Ir5 Ni1 P1 (P4/mmm) by DFT-r2SCAN => density 17.84 g/cm^3, cohesion energy 6.24 eV atom⁻¹, D(EF) 0.828 per eV per atom
NiAl(OH)6 (P1) by r2SCAN+U+rVV10 => density 3.37 g/cm^3, E_hull (compound itself excluded from the hull) 53 meV per atom
P1 Ru2 (Pnma) by DFT-PBE => density 9.67 g/cm^3, E_hull (compound itself excluded from the hull) -25 meV per atom, cohesion energy 6.07 eV atom⁻¹, D(EF) 0.88 per eV per atom [experiment: density = 9.855 g/cm³ (x-ray)]
As1 B1 Zr2 (R3̄m) by DFT-r2SCAN => density 6.40 g/cm^3, E_hull (compound itself excluded from the hull) 142 meV per atom, cohesion energy 6.12 eV atom⁻¹, D(EF) 0.20 per eV per atom
H6 Na1 Rb2 Y1 (Fm3̄m) by DFT-PBE => density 2.54 g/cm^3, cohesion energy 2.30 eV atom⁻¹
Al1 Fe1 Ni2 (I4/mmm) by DFT-r2SCAN => density 7.16 g/cm^3, E_hull (compound itself excluded from the hull) 48 meV per atom, cohesion energy 4.74 eV atom⁻¹, D(EF) 1.02 per eV per atom
B27 Bi8 F9 O36 (P1), treated as non-magnetic by r2SCAN+rVV10 => density 4.24 g/cm^3, cohesion energy 6.10 eV atom⁻¹
Pb7As6O21Cl2 (P63/m) by r2SCAN+rVV10 => density 5.88 g/cm^3, E_hull (compound itself excluded from the hull) 96 meV per atom, cohesion energy 4.24 eV atom⁻¹
As1 I1 Sr2 (R3̄m) by DFT-r2SCAN => density 4.33 g/cm^3, E_hull (compound itself excluded from the hull) -60 meV per atom, cohesion energy 3.63 eV atom⁻¹
Na2PdTe (P63/mmc) by DFT-r2SCAN => density 4.96 g/cm^3, E_hull (compound itself excluded from the hull) 191 meV per atom, cohesion energy 2.79 eV atom⁻¹, D(EF) 0.02 per eV per atom
Bi1 Li1 Sr1 (Pnma) by DFT-PBE => density 5.72 g/cm^3, cohesion energy 2.76 eV atom⁻¹
Al1 Mn2 W1 (Fm3̄m) by DFT-r2SCAN => density 9.34 g/cm^3, E_hull (compound itself excluded from the hull) 85 meV per atom, cohesion energy 4.58 eV atom⁻¹, D(EF) 0.38 per eV per atom
CaV2O5 (Pmmn) by r2SCAN+U => density 3.69 g/cm^3, E_hull (compound itself excluded from the hull) -17 meV per atom
Al1 B2 Lu1 O6 (R3̄) by DFT-PBE => density 5.44 g/cm^3, E_hull (compound itself excluded from the hull) 9 meV per atom, cohesion energy 6.76 eV atom⁻¹
Li2 Nb1 O4 Ta1 (C2), treated as non-magnetic by DFT-r2SCAN => density 7.80 g/cm^3, cohesion energy 5.96 eV atom⁻¹, D(EF) 0.272 per eV per atom
Ca1 Nb3 O6 (P6̄2m) by DFT-r2SCAN => density 5.11 g/cm^3, E_hull (compound itself excluded from the hull) 68 meV per atom, cohesion energy 6.67 eV atom⁻¹, D(EF) 0.30 per eV per atom